[DFT-PBEsol] hydroxyl-bearing (111) face of Y2O3 (bixbyite structure) with 3.1 OH per nm² in bridging sites, band of the bend of OH bonded to three Y (the higher in wavenumber of 2 such; one mode per cell) at the reacting site before the step O-H* + SiMe3(NMe2) → O-SiMe3* + HNMe2, 1.9 nm² cell (remark: not checked against measurements): I_IR per cell (E ⊥ surface) = 0.4 km/mol